Simulation summary

1. amorphous oxide with a metal composition of In:Ga:Zn = 1:4:1, Ga atom (bonded to 4 O; 3.38 Å from the defect) at an O vacancy holding two H (charge 0; as two H on metals; the missing O was bonded to 1 In, 1 Ga and 1 Zn; nearest metals Zn at 2.1 Å, Ga at 2.2 Å, In at 2.6 Å, Ga at 2.8 Å and Zn at 3.1 Å): HSE06 on r2SCAN geometries (remark: such values missed their lab check; a learned potential made the glass) ⁷¹Ga quadrupole coupling constant (C_Q) -16.5 MHz
2. rhombohedral LaAlO3 (No. 167), Si(O) center: DD-RSH-CAM (remark: not converged with the cell's size; r2SCAN misplaces the host's 4f levels; the host's gap may be too wide) E(2−/0) - E_VBM 4.89 eV, E_CBM - E(2−/0) 1.53 eV
3. Cl-terminated Si0.5Ge0.5(100)-(2×1) (one Cl per dimer atom), Ru atom (in O3Ru; bonded to 3 O, and to Ge of the surface) of reacted RuO4 (split into O2Ru (on Ge and Si), O (on Ge and Si) and O (on Si)), coverage 0.82 per nm²: r2SCAN ΔSCF on r2SCAN+rVV10 geometries (remark: not checked against measurements; one random arrangement of the alloy; other products may be lower; less sure, as electrons probably drifted into a level that the hole pulls down; less sure for a transition metal in a compound) Ru 3d5/2 XPS peak shift in binding energy, referenced to Ru with 4 bonded O neighbours in RuO4 vapour -8.32 eV, Ru 3d5/2 core-level shift minus its initial-state part, relative to Ru bonded to 4 O in gas-phase RuO4 -3.07 eV
4. bare monoclinic HfO2(-111), surface Hf atom (bonded to 6 O and H; 1.4 Å below the adsorbate-free surface's top heavy atom) beside intact adsorbed SiHMe3, coverage 0.76 per nm²: PBEsol ΔSCF on r2SCAN+rVV10 geometries (remark: its lab check passed, but had no case like this; less sure for a transition metal in a compound) Hf 4f7/2 relative binding energy (substrate line set to zero) 0.03 eV
5. atomic Al adsorbed on Al-terminated θ-CuAl2(001) precovered with 8.2 F per nm², 1.83 nm² cell: rev-vdW-DF2 (remark: the surface itself rearranges; may include a further rebuilding of the surface) work function change upon adsorption, ΔΦ -0.24 eV, highest harmonic vibrational frequency of the adsorbate 357 1/cm
6. amorphous oxide with a metal composition of In:Ga:Zn = 2:1:2, In atom (bonded to 5 O; 3.22 Å from the defect) at interstitial H (charge +1; as a hydroxyl; nearest metals In at 2.6 Å, In at 2.7 Å, Ga at 2.7 Å, In at 2.8 Å and In at 3.0 Å): LAK on r2SCAN geometries (remark: such values missed their lab check, which had only other elements; a learned potential made the glass) quadrupole coupling constant C_Q of ¹¹⁵In -236 MHz
7. monoclinic Ga2O3, Re(Ga) center, charge +3, spin 1/2, on the Ga site with 6 O at a mean 2.00 Å, about Cs symmetry: PBEsol on HSE06 geometries sum of Ga atomic spin populations 0.06 electrons, sum of O atomic spin populations 0.27 electrons, sum of Re atomic spin populations 0.67 electrons
8. gas-phase reaction MoO2(acac)2 + SiH(NH2)3 → MoH(O)(OSi(NH2)3)(acac)2, second reactant: a molecular model of a hydride on nitride; surface modeled: silicon nitride; acac: acetylacetonate: PW6B95-D3(BJ)//ωB97X-D3(BJ) (remark: not checked against measurements; a species has a lower, rearranged form) reaction enthalpy ΔHr (298 K) -41.1 kJ mol⁻¹
9. the gas-phase ligand exchange RuCl4 + SiH(CH3)3 → RuHCl3 + SiCl(CH3)3: PBE0-D3(BJ)//ωB97X-D3(BJ) (remark: not checked against measurements; a ground state's spin is unsure) reaction enthalpy ΔHr (298 K) -94.7 kJ mol⁻¹
10. amorphous indium gallium oxide with an atomic In:Ga ratio of 1:2, hydroxyl's O at interstitial H (charge -1; with two electrons trapped on metals): LAK ΔSCF on r2SCAN geometries (remark: a learned potential made the glass; some sites may ionize in a larger cell; some sites aren't minima in HSE06; most sites include a lasting rearrangement of the glass; most sites are probably less stable than at charge +1) 1σ width of the O 1s core-level shift (CLS) distribution for 33 sites 0.45 eV
11. monoclinic ZrO2 (No. 14), nearest-neighbor Ca(Zr)–H(i) pair, charge 0, spin 1/2, about C1 symmetry, nucleus: Zr with 7 O at 2.07 to 2.23 Å, 3.56 Å from the atom with the most spin, mean of 2 alike: HSE06 (remark: this charge is never the stable one; the isotropic part is numerically unsure by about 3 MHz; the isotropic part lacks core polarization) ⁹¹Zr hyperfine interaction tensor eigenvalue closest to zero 3.10 MHz, intermediate-magnitude principal value of the ⁹¹Zr hyperfine tensor 4.56 MHz, ⁹¹Zr hyperfine interaction tensor eigenvalue of greatest magnitude 4.86 MHz
12. CaMgSi2O6 with an amorphous structure, reaction Ca-O + HF → Ca-F + H-O of one molecule with one Ca-O bond, at one 2.43 Å bond picked as typical, with the attacked Ca bonded to 7 O, and the leaving O to 1 Si and 3 Ca at angles of 105°, 110° and 117° to the bond: r2SCAN+rVV10 (remark: this method missed its lab check on reaction energies; a learned potential made the glass; other bonds change too; the search is unsure in glasses with a metal) reaction free energy (25 °C, 1 bar of each gas) 0.27 eV, reaction free energy (400 °C, 1 bar of each gas) 0.86 eV, reaction free energy (900 °C, 1 bar of each gas) 1.63 eV
13. V_O–2H complex near the HfO2/Ge(001) interface, 0.4 Å into the amorphous HfO2 from interface 1, the upper (001) face of Ge against HfO2: HISS (remark: one site in one model; one charge is only metastable; includes a wider rearrangement of the stack; its rebonding leaves an atom further out short of a bond; the same calculation in HSE06 missed its lab check) trap energy ET − EV for the 0/-1 transition, referenced to the Ge valence band 2.47 eV
14. bare NiO(100), etch step SF6(g) → 2 F (each on 1 Ni) + SF4 (on 1 Ni), where the SF4 is held only through its F, with no bond from its S to the surface (SF6 breaking its S-F bond), 1.38 nm² cell: transition-state theory on RPBE//r2SCAN+rVV10 (remark: not checked against measurements; a barrierless path may exist; a spin crossing wasn't calculated; a structure isn't fully relaxed; its electronic state is in doubt; no Hubbard U) log10 of the rate of passing over the activation barrier in s⁻¹ per available site, gas reactant at 1 Torr, 25 °C -3.2, log10 of the rate of passing over the activation barrier in s⁻¹ per available site, gas reactant at 1 Torr, 250 °C -0.1, log10 of the rate of passing over the activation barrier in s⁻¹ per available site, gas reactant at 1 Torr, 600 °C 1.9
15. SiHI2 adsorbed on Ni-terminated δ-Ni2Si(100) (axes b < a < c) precovered with 2.9 PF3 per nm², 1.05 nm² cell: rev-vdW-DF2 (remark: this method missed its lab check on clean surfaces; the layer rearranges into a higher form than its reference, and a lower one may exist) formation energy (gas-phase references: HI, SiH4, H2) -3.53 eV
16. layered hexagonal (held flat) AlN with Mg on 8.33% of the cation sites and V on 4.17% of the cation sites, stress-free, one quasi-random Al42Mg4V2N48 cell: LDA (remark: not checked against measurements) a-axis lattice parameter 3.297 Å, unit-cell parameter c 4.121 Å
17. amorphous oxide with a metal composition of In:Ga:Zn = 3:2:1, Zn atom (bonded to 4 O; 3.31 Å from the defect) at an O vacancy (charge 0; the missing O was bonded to 1 In, 2 Ga and 1 Zn; nearest metals In at 1.6 Å, Ga at 1.6 Å, Ga at 2.7 Å, Zn at 3.1 Å and Ga at 3.2 Å): LAK on r2SCAN geometries (remark: such values missed their lab check; a learned potential made the glass; the structure isn't a minimum in HSE06) C_Q (e²qQ/h) of ⁶⁷Zn 26.4 MHz
18. amorphous In2O3, O atom (bonded to 3 In; to 4 In without the defect; 3.04 Å from the defect) at interstitial H (charge -1; as a hydroxyl; nearest metals In at 2.6 Å, In at 2.7 Å, In at 2.7 Å, In at 2.7 Å and In at 2.9 Å): r2SCAN (remark: such values missed their lab check; a learned potential made the glass; it may ionize in a larger cell; metals trap two of the electrons, and in HSE06 such forms are almost never as stable as charge +1) ¹⁷O quadrupole coupling C_Q (eQV_zz/h) 4.93 MHz, quadrupolar asymmetry parameter ηQ 0.46
19. GaAs (F-43m), interstitial H at the Ga core of the Frank partial of vacancy type, Burgers vector 1/3⟨111⟩, line along ⟨110⟩, fault plane (111), lowest core structure found, one defect per 16.0 Å of line: r2SCAN nearest-neighbour distance of H in the bulk, charge state +1 1.54 Å, Löwdin partial charge of H in the bulk for the +1 charge state -0.03 e
20. Ir(111) surface with a 1/4 ML (2×2) oxygen overlayer in fcc hollow sites, C atom (in C7H9; bonded to H and 2 C; C-C 1.39 to 1.40 Å) of the adsorbed product of the step Ru(EtCp)2 → Ru(EtCp)* + EtCp*, coverage 0.98 per nm²: r2SCAN ΔSCF on r2SCAN+rVV10 geometries (remark: not checked against measurements; the product may have lower forms) core-level C 1s binding-energy shift (relative to C bonded to H, 2 C and Ru in gaseous Ru(EtCp)2, the lower in binding energy of 2 such, after adding the adsorbate-free surface's work function) -0.30 eV, initial-state part of the C 1s shift (relative to C bonded to H, 2 C and Ru in gaseous Ru(EtCp)2, the lower in binding energy of 2 such, after adding the adsorbate-free surface's work function) 1.79 eV, final-state (screening) part of the C 1s shift (relative to C bonded to H, 2 C and Ru in gaseous Ru(EtCp)2, the lower in binding energy of 2 such, after adding the adsorbate-free surface's work function) -2.09 eV
21. TaC (No. 225), freestanding 1.12-nm-thick (100)-oriented thin film, 5 atomic layers, 300 K, current along [011]: PBEsol + non-self-consistent spin-orbit coupling on rescaled r2SCAN geometries (remark: not checked against measurements) Sharvin conductance per unit width 14.5 G₀/nm, Sharvin conductance per unit cross section GSh/A 1.01 ×10¹⁵ S/m², ballistic conductance per unit area normalised by its bulk value 0.933, fraction of bulk conductivity at the same constant scattering time 0.770
22. an α-In2Se3-type monolayer of Ga2S2Se (S-Ga-Se-Ga-S from the bottom), in a form with sixfold metals and the middle anion centred (AbCaB), on the polar form's lattice: r2SCAN+rVV10 (remark: not checked against measurements) energy difference ΔE with respect to the polar phase 316.81 meV per 5-atom cell
23. TiO2(001) (anatase, hydroxylated, terminal OH at 4.7 nm⁻²), O atom (in C3H8O2Ti; bonded to C and Ti) of the adsorbed product of the step (O)2Ti(OiPr)2* + H2O → (O)2Ti(OH)(OiPr)* + iPrOH (earlier: Ti(OiPr)4 binds at O-H and loses OiPr as iPrOH, then the grafted group loses OiPr as iPrOH to another O-H), coverage 0.78 per nm²: r2SCAN on r2SCAN+rVV10 geometries (remark: the real surface's full reconstruction is left out; the product may have lower forms) ground-state QTAIM charge of O -1.15 e, atoms-in-molecules (AIM) charge on O with the core vacancy present and its charge counted -0.69 e, Bader electrons gained by the adsorbate upon core-hole creation (overestimates the charge transfer) 0.28
24. 4H-SiC, nearest-neighbor Si(C)–O(i) pair, on the hexagonal site of C, net spin 1 μB at charge -1 and 0 μB at charge -2: HISS (remark: one charge is never the lowest (negative U); such values missed their lab check) free-to-bound emission linewidth at 0 K (hole capture in charge state -2) 0.44 eV
25. cubic Y2O3 (No. 206), nearest-neighbor O(i)–O(i) pair, charge 0, C1 symmetry: PBEsol at r2SCAN's lattice smallest bond length r(O–O) in the defect center 1.461 Å, bond length O–O, 2nd shortest at the defect 1.470 Å
26. Mg-doped m-Hf0.5Zr0.5O2 (space group P21/c), 3.12 cat.% Mg, with 1.56% compensating and 1.56% uncompensated vacancies on the O sites, stress-free, one quasi-random Zr16Hf15MgO62 cell: PBEsol (remark: not checked against measurements) energy relative to the polar orthorhombic Pca2_1 phase -47.9 meV per formula unit
27. 3C-SiC (F-43m) with O on 1.56% of the Si sites (7.6×10²⁰ cm⁻³), periodic array of neutral dopants, at the undoped r2SCAN lattice, site symmetry mm2, no spin-orbit coupling: TASK on r2SCAN geometries (remark: not checked against measurements) computed band center of the lowest spin-majority impurity band in the band gap, measured from the valence band maximum 0.09 eV, computed bottom of the lowest in-gap impurity band (majority spin) above the VBM -0.02 eV, computed top of the lowest impurity band in the majority-spin channel in the band gap, measured from the valence band maximum 0.19 eV, occupation of the lowest in-gap majority-spin impurity band 100 %, localisation on the O atom of the lowest majority-spin in-gap impurity band 15 %, share on O's neighbours of the lowest majority-spin impurity band in the gap 40 %
28. monoclinic (P21/c) ZrO2 with Ba on 3.12% of the cation sites and Mo on 3.12% of the cation sites, stress-free, one quasi-random Zr30BaMoO64 cell: r2SCAN+rVV10 (remark: not checked against measurements) bulk modulus (Voigt–Reuss–Hill average) 152 GPa, Hill-averaged shear modulus 88 GPa
29. hydroxylated α-cristobalite SiO2(101) (single silanols, 4.9 OH/nm²), band of the symmetric C-H stretch of CH2 bonded to C and O (the lower in wavenumber of 2 such; one mode per cell) at the reacting site after the step O-HfCl3* + glycol → O-HfCl2(OCH2CH2OH)* + HCl (earlier: HfCl4 binds at O-H and loses Cl as HCl), 1.6 nm² cell: PBEsol (remark: not checked against measurements; another conformer than in r2SCAN+rVV10; the product may have lower forms) IIR per cell (E ⊥ surface) 15 km/mol
30. ZB Al0.75Sc0.25N containing 2.08% magnesium and 2.08% hafnium (cation basis), stress-free, one quasi-random Al34Sc12HfMgN48 cell: r2SCAN+rVV10 average volume per cation 22.91 Å^3
31. the reaction Si2Cl6* → SiCl2SiCl3* + Cl* on Si-terminated tetragonal MoSi2(112) precovered with 8.1 CO per nm², 1.24 nm² cell: r2SCAN+rVV10//rev-vdW-DF2 (remark: the same calculation in rev-vdW-DF2 missed its lab check on clean surfaces' barriers; the layer has a lower arrangement that the search missed; the surface itself rearranges; the layer rearranges into a lower form than its reference; may include a further rebuilding of the surface; only an estimate, as no saddle converged) transition-state energy referenced to the vapor-phase reactant 1.26 eV
32. an O vacancy with added S near the interface of amorphous HfO2 on amorphous SiO2, 0.3 Å into the amorphous HfO2 from interface 1: r2SCAN (remark: one site in one model; a metastable level in HSE06; includes a wider rearrangement of the stack; the same calculation in HSE06 missed its lab check) Fermi level above the amorphous HfO2 VBM at which charge states +2 and +1 have equal formation energy 1.40 eV